Computed values

At the r²SCAN+rVV10 level, Ba-doped polar orthorhombic HfO2 (Pca2₁) with Ba on 6.25% of cation sites and charge-compensating vacancies on 3.12% of O sites (Hf30Ba2O62 SQS supercell, one configuration, matched to the polar phase's (001) plane at -2% biaxial strain, own lowest-energy orientation) shows a mean atomic charge of Ba from Bader analysis of 1.53 e, a mean atomic charge of Hf from Bader analysis of 2.72 e and a mean atomic charge of O from Bader analysis of -1.36 e.